| crystal | space group | system | method | remark | enthalpy of formation [eV atom⁻¹] | lab value |
|---|---|---|---|---|---|---|
| Cd5Se4Te | R3m | - | SevenNet-0 (machine-learned potential) | - | -0.59 | - |
| RaSe2 | C2/c | - | LAK | doubtful: it includes the strain energy of another functional's geometry | -1.50 | - |
| Lu3Ag2Al | P-3m1 | - | LAK | doubtful: it includes the strain energy of another functional's geometry | -0.25 | - |
| rutile-type CaCl2 | - | - | GGA-PBEsol | - | -2.44 | CaCl2 (hydrophilite, Pnnm): formation enthalpy -795.8 kJ/mol (298.15 K) |
| SiSb2Se4 | R-3m | - | r2SCAN+rVV10 | - | -0.16 | - |
| Pb4SSe2Te | R3m | - | r²SCAN | - | -0.44 | - |
| BaZnOSe | Cmcm | - | AM05 | - | -1.82 | - |
| CaPbCdO2Br2 | Cm | - | vdW-DF-C09 | - | -1.97 | - |
| Zr6PdSb | Pm-3 | - | WC | doubtful: it includes the strain energy of another functional's geometry | -0.41 | - |
| MgSc2GeN4 | I-42m | - | GGA-PBEsol | - | -1.12 | - |
| W3Mn | Cmmm | - | r²SCAN | - | 0.10 | - |
| MnCuPt8 | P4/m | - | HSE | not the ground state; doubtful: it includes the strain energy of another functional's geometry | -0.28 | - |
| Zr3P2O3 | Cmcm | - | SevenNet-l3i5 (machine-learned potential) | - | -2.08 | - |
| Mg3HgS4 | Cmmm | - | LDA | - | -1.14 | - |
| Sc2AsSe | P4/mmm | - | mBEEF | - | -1.62 | - |
| Na2Mg2SbP | P4/nmm | 2 + 2 superlattice | r²SCAN | - | -0.69 | - |
| AgCuMnSiTe4 | I-4 | - | r²SCAN | - | -0.22 | - |
| W2B | I4/mcm | - | r²SCAN | - | -0.27 | formation enthalpy -87 kJ/mol (single crystal) |
| Ta3MoAu2 | Amm2 | - | HSE | - | -0.07 | - |
| LaAg3Ga | I4mm | - | HSE | doubtful: it includes the strain energy of another functional's geometry | -0.27 | - |
| 3R-WSe2 | R3m | - | RPA@r2SCAN | - | -0.62 | WSe2 (P63/mmc): formation enthalpy -185.3 kJ/mol, or -0.6402 eV/atom (298 K) |
| CsBi2F7 | Cmmm | - | WC | doubtful: it includes the strain energy of another functional's geometry | -2.51 | - |
| Ti3TaAl2C2 | P3m1 | - | PET-MAD-S 1.6 (machine-learned potential) | - | -0.79 | - |
| Li2CdSnBr6 | R3 | - | GGA-PBEsol | - | -1.21 | - |
| Cd5S4Se | Cm | - | PET-OMat-S (machine-learned potential) | - | -0.64 | - |
| IrNiSn4 | P4/mmm | - | SevenNet-0 (machine-learned potential) | - | -0.27 | - |
| Ca2AgSn | Fm-3m | - | r²SCAN | - | -0.57 | - |
| InGaSe3 | Cmc21 | - | PBEsol+D3(BJ) | doubtful: it includes the strain energy of another functional's geometry | -0.54 | - |
| VMo | P4/mmm | 3/3 SL | r²SCAN | - | -0.08 | - |
| TaNb2Co6Cu3 | Immm | - | PET-OMat-S (machine-learned potential) | - | -0.07 | - |
| In3GaAs2Bi2 | Pmm2 | - | AM05 | doubtful: it includes the strain energy of another functional's geometry | -0.04 | - |
| Pd2Ag2Al | I4/mmm | - | WC | - | -0.50 | - |